Computed values

Q: What does vdW-DF give for HfTaC2 in P-4m2?
A: The bulk modulus B$_{0}$ is 185 GPa.

Task: estimate the PET-OMat-S (machine-learned potential) result for V$_{2}$NbMoO$_{8}$ in Cmmm (+0.8% uniaxial strain along [001]) (remark: doubtful: it relaxed to a cell whose proportions differ from the given one's by over 8%).
Answer: average volume per atom 11 A^3/atom